Calculated properties

Sn₂Pb₃GeP₆ [P31m]
functional: PBE+D3
remark: doubtful: it includes the strain energy of another functional's geometry
ΔEf: 0.06 eV per atom

B6N3As2P [P31m]
functional: GGA-PBE
ΔEf: 0.02 eV per atom